{"compound": "VRu2Rh5", "space_group": "Fmm2", "method": "DFT-r2SCAN", "quadrupole coupling size (Ru) [MHz]": 20.6, "highest NQR line (Ru) [MHz]": 6.18}
{"compound": "KSb3O4Cl2", "space_group": "Amm2", "method": "DFT-r2SCAN", "quadrupole coupling size (O) [MHz]": 5.21, "highest NQR line (O) [MHz]": 1.55}
{"compound": "BaSrOTe", "space_group": "P4/nmm", "method": "r2SCAN+rVV10", "quadrupole coupling size (Sr) [MHz]": 75.7, "highest NQR line (Sr) [MHz]": 12.6, "field gradient Vzz (O) [×10²¹ V/m²]": -2.01, "field gradient's asymmetry (O)": 0.00, "quadrupole coupling size (O) [MHz]": 1.25, "highest NQR line (O) [MHz]": 0.374}
{"compound": "Na3ScBr6", "space_group": "P-31c", "method": "r2SCAN+rVV10", "quadrupole coupling size (Br) [MHz]": 81.3, "highest NQR line (Br) [MHz]": 41.9}
{"compound": "C8H6BrNS", "space_group": "P212121", "method": "r2SCAN+rVV10", "quadrupole coupling size (S) [MHz]": 27.7, "highest NQR line (S) [MHz]": 14.8, "field gradient Vzz (Br) [×10²¹ V/m²]": 76.1, "field gradient's asymmetry (Br)": 0.08, "quadrupole coupling size (Br) [MHz]": 568, "highest NQR line (Br) [MHz]": 284}
{"compound": "NaIn2PaBr8", "space_group": "P2/m", "method": "r2SCAN+rVV10", "quadrupole coupling size (In) [MHz]": 163, "highest NQR line (In) [MHz]": 26.8}
{"compound": "C16H12F16I2N2", "space_group": "P-1", "method": "r2SCAN+rVV10", "quadrupole coupling size (I) [MHz]": 2089, "highest NQR line (I) [MHz]": 627}
{"compound": "Mn2Co2NiIrAl2", "space_group": "P-4m2", "method": "DFT-r2SCAN", "quadrupole coupling size (Ni) [MHz]": 0.218, "highest NQR line (Ni) [MHz]": 0.109, "field gradient Vzz (Al) [×10²¹ V/m²]": 0.90, "field gradient's asymmetry (Al)": 0.77, "quadrupole coupling size (Al) [MHz]": 3.20, "highest NQR line (Al) [MHz]": 0.879}
{"compound": "Ca5GaGe2", "space_group": "I4/mcm", "method": "DFT-r2SCAN", "quadrupole coupling size (Ge) [MHz]": 44.7, "highest NQR line (Ge) [MHz]": 7.01}
{"compound": "C15H6F4INO", "space_group": "P21", "method": "r2SCAN+rVV10", "quadrupole coupling size (N) [MHz]": 3.57, "highest NQR line (N) [MHz]": 2.91, "field gradient Vzz (I) [×10²¹ V/m²]": 116, "field gradient's asymmetry (I)": 0.10, "quadrupole coupling size (I) [MHz]": 1933, "highest NQR line (I) [MHz]": 579}
{"compound": "Ba3Ru(CN)3", "space_group": "P63/m", "method": "DFT-r2SCAN", "quadrupole coupling size (N) [MHz]": 2.00, "highest NQR line (N) [MHz]": 1.59}
{"compound": "AcFeCoB2", "space_group": "I-4m2", "method": "DFT-r2SCAN", "quadrupole coupling size (Co) [MHz]": 34.9, "highest NQR line (Co) [MHz]": 7.48, "field gradient Vzz (B) [×10²¹ V/m²]": 1.11, "field gradient's asymmetry (B)": 0.22, "quadrupole coupling size (B) [MHz]": 1.09, "highest NQR line (B) [MHz]": 0.551}
{"compound": "ordered Rb1.5K0.5InI3", "space_group": "C2/m", "method": "r2SCAN+rVV10", "quadrupole coupling size (In) [MHz]": 8.14, "highest NQR line (In) [MHz]": 1.36}
{"compound": "Li2LaAtO6", "space_group": "R-3", "method": "DFT-r2SCAN", "quadrupole coupling size (La) [MHz]": 94.6, "highest NQR line (La) [MHz]": 20.3, "field gradient Vzz (At) [×10²¹ V/m²]": 0.175, "field gradient's asymmetry (At)": 0.00, "field gradient Vzz (O) [×10²¹ V/m²]": 14.3, "field gradient's asymmetry (O)": 0.06}
{"compound": "MnCrTi(PO4)3", "space_group": "R3c", "method": "r2SCAN+U", "quadrupole coupling size (Cr) [MHz]": 2.39, "highest NQR line (Cr) [MHz]": 1.19, "field gradient Vzz (Ti) [×10²¹ V/m²]": 0.27, "field gradient's asymmetry (Ti)": 0.00, "quadrupole coupling size (Ti) [MHz]": 1.59, "highest NQR line (Ti) [MHz]": 0.341}
{"compound": "Zr2AuIn", "space_group": "I4/mmm", "method": "DFT-r2SCAN", "quadrupole coupling size (In) [MHz]": 312, "highest NQR line (In) [MHz]": 52.0}
{"compound": "TiMoC2", "space_group": "R-3m", "method": "DFT-r2SCAN", "quadrupole coupling size (Mo) [MHz]": 2.97, "highest NQR line (Mo) [MHz]": 0.891, "field gradient Vzz (C) [×10²¹ V/m²]": -0.25, "field gradient's asymmetry (C)": 0.00}
{"compound": "Sr2CaWN4", "space_group": "Pmn21", "method": "DFT-r2SCAN", "quadrupole coupling size (Ca) [MHz]": 1.66, "highest NQR line (Ca) [MHz]": 0.355, "field gradient Vzz (W) [×10²¹ V/m²]": 18.7, "field gradient's asymmetry (W)": 0.35}
{"compound": "orthorhombic perovskite EuNbO3", "method": "DFT-r2SCAN", "quadrupole coupling size (Nb) [MHz]": 4.96, "highest NQR line (Nb) [MHz]": 0.823}
{"compound": "ZrNbNiSi2", "space_group": "C2/m", "method": "DFT-r2SCAN", "quadrupole coupling size (Nb) [MHz]": 30.8, "highest NQR line (Nb) [MHz]": 4.69, "field gradient Vzz (Ni) [×10²¹ V/m²]": 2.48, "field gradient's asymmetry (Ni)": 0.29, "quadrupole coupling size (Ni) [MHz]": 9.72, "highest NQR line (Ni) [MHz]": 4.93}
{"compound": "CsRbNbF6", "space_group": "P-31c", "method": "DFT-r2SCAN", "quadrupole coupling size (Rb) [MHz]": 13.5, "highest NQR line (Rb) [MHz]": 6.74, "field gradient Vzz (Nb) [×10²¹ V/m²]": -9.59, "field gradient's asymmetry (Nb)": 0.00, "quadrupole coupling size (Nb) [MHz]": 74.2, "highest NQR line (Nb) [MHz]": 12.4}
{"compound": "LaMnRu", "space_group": "Imma", "method": "DFT-r2SCAN", "quadrupole coupling size (Mn) [MHz]": 64.6, "highest NQR line (Mn) [MHz]": 18.0, "field gradient Vzz (Ru) [×10²¹ V/m²]": 15.2, "field gradient's asymmetry (Ru)": 0.27, "quadrupole coupling size (Ru) [MHz]": 169, "highest NQR line (Ru) [MHz]": 50.0}
{"compound": "BaAuGe2", "space_group": "Cmcm", "method": "DFT-r2SCAN", "quadrupole coupling size (Ge) [MHz]": 22.9, "highest NQR line (Ge) [MHz]": 3.69}
{"compound": "double perovskite Ca2CrSbO6", "method": "r2SCAN+U", "quadrupole coupling size (Cr) [MHz]": 1.47, "highest NQR line (Cr) [MHz]": 0.735, "field gradient Vzz (Sb) [×10²¹ V/m²]": -1.46, "field gradient's asymmetry (Sb)": 0.47, "quadrupole coupling size (Sb) [MHz]": 19.2, "highest NQR line (Sb) [MHz]": 5.54}
{"compound": "Mg2Co2Sn", "space_group": "P4/mbm", "method": "DFT-r2SCAN", "quadrupole coupling size (Co) [MHz]": 64.2, "highest NQR line (Co) [MHz]": 13.5, "field gradient Vzz (Sn) [×10²¹ V/m²]": 19.6, "field gradient's asymmetry (Sn)": 0.00}
{"compound": "ZrTaNb3", "space_group": "Cmcm", "method": "DFT-r2SCAN", "quadrupole coupling size (Ta) [MHz]": 169, "highest NQR line (Ta) [MHz]": 34.7}
{"compound": "K3(B12H12)Br", "space_group": "R-3m", "method": "DFT-r2SCAN", "quadrupole coupling size (Br) [MHz]": 14.0, "highest NQR line (Br) [MHz]": 7.02}
{"compound": "Sr3BiAs", "space_group": "P21/c", "method": "r2SCAN+rVV10", "quadrupole coupling size (As) [MHz]": 38.9, "highest NQR line (As) [MHz]": 21.5}
{"compound": "Mg7PdIn2", "space_group": "C2/c", "method": "DFT-r2SCAN", "quadrupole coupling size (In) [MHz]": 163, "highest NQR line (In) [MHz]": 25.9}
{"compound": "ordered Mg0.5Zn0.5Te", "space_group": "Pnma", "method": "r2SCAN+rVV10", "quadrupole coupling size (Zn) [MHz]": 4.47, "highest NQR line (Zn) [MHz]": 1.25}
{"compound": "BaCaCuO3", "space_group": "C2/m", "method": "r2SCAN+U", "quadrupole coupling size (Ca) [MHz]": 0.784, "highest NQR line (Ca) [MHz]": 0.165, "field gradient Vzz (Cu) [×10²¹ V/m²]": 1.20, "field gradient's asymmetry (Cu)": 0.96, "quadrupole coupling size (Cu) [MHz]": 6.39, "highest NQR line (Cu) [MHz]": 3.65}
{"compound": "K2Pu2VS6", "space_group": "C2/m", "method": "r2SCAN+rVV10", "quadrupole coupling size (V) [MHz]": 2.42, "highest NQR line (V) [MHz]": 0.494}